Calculated properties

β-Si$_{3}$N$_{4}$(0001) surface terminated with 6.0 NH$_{2}$ and 6.0 NH per nm², band of the rock of NH2 bonded to Si (mixed with the bend of NH bonded to two Si; the lower in wavenumber of 2 such; one mode per cell) at the reacting site before the step N-MoF5* + NH3 → N-MoF4(NH2)* + HF (earlier: MoF6 binds at N-H and loses F as HF; one surface proton had also moved), cell area 1.5 nm²; PBEsol (remark: not checked against measurements; rough, from few k-points); infrared band strength per cell, summed over the two in-plane axes 150 km/mol
reactant complex of the gas-phase abstraction Cu(iPr-amd) + O → Cu(CH3CH(CH3)NC(CH3)NC(CH3)CH3) + OH, triplet; iPr-amd: N,N'-diisopropylacetamidinate; ωB97X-D3(BJ); ΔS(298 K, 1 bar) relative to separated reactants -110.7 J/(mol K); r_Cu–O (extra reactant–reactant bond) 1.76 Å; Mayer bond index of the additional Cu–O bond joining the two reactants 1.12; sum of Hirshfeld charges on the atoms of the first reactant 0.36 e; integrated spin density on the atoms of reactant 1 0.86
SiO$_{2}$(101) (α-cristobalite, single SiOH: 4.9 nm⁻²), surface O atom (bonded to H and Si, and to Ru of the adsorbate; level with the adsorbate-free surface's top heavy atom) beside the adsorbed product of the step O-Ru(C5H5)* + O3 → O-Ru(C5H5O3)* (earlier: RuCp2 binds at O-H and loses Cp as CpH), surface concentration Γ = 0.61 nm⁻²; PBEsol ΔSCF on r2SCAN+rVV10 geometries (remark: its lab check passed, but had no case like this; the product may have lower forms); BE(O 1s) relative to E$_{vac}$ of the surface prior to adsorption (single-line experimental calibration) 539.00 eV; O 1s CLS relative to the substrate component 1.06 eV
single N atom adsorbed on clean TiC(100); RPBE (remark: the same calculation in r2SCAN+rVV10 missed its lab check on barriers); lowest hopping diffusion barrier 0.830 eV
surface-fluorinated α-Al$_{2}$O$_{3}$(0001), 10.2 F nm⁻², ligand transfer F* + SiCl3(CH3) → Cl* + SiFCl2(CH3), which hands Cl to a top Al atom (originally bonded to 2 O and 2 F), 1.37 nm² surface cell; r2SCAN+rVV10 (remark: the starting site has a lower form); ZPE correction to the activation energy from the adsorbed state -0.01 eV; ZPE correction to E$_{TS}$ (referenced to separated reactants) 0.01 eV; zero-point energy correction to the pre-reaction adsorption energy 0.02 eV; ZPVE correction to ΔE$_{rxn}$ (separated products relative to separated reactants) 0.00 eV
the reactant complex of the gas-phase silylation RhCl3 + SiH2Cl2 → Rh(SiHCl2)Cl2 + HCl, singlet; PW6B95-D3(BJ)//ωB97X-D3(BJ) (remark: not checked against measurements; a ground state's spin is unsure); H$_{rel}$ (298 K, separated reactants as zero) -68.1 kJ mol⁻¹
non-crystalline In–Ga–Zn oxide with [In]:[Ga]:[Zn] = 3:2:1, O atom (bonded to 3 In and 1 Ga; 3.82 Å from the defect) at an O vacancy holding one H (charge +1; as H on metal; the missing O was bonded to 3 In; nearest metals In at 2.0 Å, In at 2.5 Å, In at 3.2 Å, In at 3.3 Å and Ga at 3.5 Å); HSE06 on r2SCAN geometries (remark: such values missed their lab check; a learned potential made the glass); ¹⁷O quadrupole coupling C_Q (eQV_zz/h) 3.29 MHz
Si$_{0.5}$Ge$_{0.5}$(100)-2×1 with 1 ML of Cl (one on every dimer atom), N atom (in H8NSi3; bonded to 3 Si) of reacted trisilylamine (split into ClH8NSi3 (with Cl from the slab, with no bond to the surface) and H (on Ge)), surface concentration Γ = 0.82 nm⁻²; r2SCAN ΔSCF on r2SCAN+rVV10 geometries (remark: not checked against measurements; one random arrangement of the alloy; other products may be lower); N 1s binding energy shift relative to N bonded to 3 Si in gas-phase SiH$_{3}$(NSi$_{2}$H$_{6}$) -0.63 eV; N 1s initial-state shift vs. N bound to 3 Si in SiH$_{3}$(NSi$_{2}$H$_{6}$)(g) 0.47 eV; core-hole screening part of the N 1s CLS relative to N coordinated to 3 Si in an isolated SiH$_{3}$(NSi$_{2}$H$_{6}$) molecule -1.10 eV
4H-carborundum, pair made of a C-on-Si antisite defect and a Ga atom occupying a Si lattice site, 4H crystal, complex on hexagonal (h) and cubic (k) silicon sites, Q = 0, electron spin 1/2, roughly Cs geometry; PBEsol on HSE06 geometries; total spin population on the C atoms 0.89 electrons; total spin population on the Ga atoms 0.04 electrons; total spin population on the Si atoms 0.07 electrons
AlN(10$\bar{1}$0) surface with one OH on every surface Al atom and one H on every surface N atom, etch step *Al + *NH2 + HBr(g) → *Al-Br + NH3(g) (HBr turning NH2 into NH3; once the site has reacted with 1 HBr), 0.93 nm² surface cell; rev-vdW-DF2//r2SCAN+rVV10 (remark: not checked against measurements; other bonds change too; the surface is metastable, as it has a lower form); reaction energy E$_{rxn}$ (separated reactants to separated products, best of the sites sampled) 0.20 eV
zincblende zinc monosulfide, Ru in an interstitial position; HSE06 (remark: a lower state may be missing; this method missed its lab check on levels); ZPL energy for electron capture by the +2 charge state 2.08 eV; reorganization energy for electron capture by the q = +2 defect 0.60 eV; ⟨ħω⟩ (e⁻ capture, initial q = +2) 29 meV; lower bound on the Huang–Rhys factor S for electron capture in charge state +2 20.4; classical CC-diagram barrier to nonradiative electron trapping by a defect of charge +2 0.92 eV; E$_{em}$ (radiative e⁻ capture, initial charge +2) 1.48 eV
N on O's site with added F near the interface of amorphous HfO2 on amorphous In2O3, 0.6 Å into the amorphous In2O3 from interface 1; HSE06 (remark: one site in one model; one charge is only metastable; the glass itself may hold the carrier; includes a wider rearrangement of the stack; its depth differs with its charge; this method missed its lab check); defect level (+2/+1) above E$_{V}$ of a-In$_{2}$O$_{3}$ 2.16 eV; defect level (+1/0) above E$_{V}$ of a-In$_{2}$O$_{3}$ 2.12 eV; defect level (0/-1) above E$_{V}$ of a-In$_{2}$O$_{3}$ 2.40 eV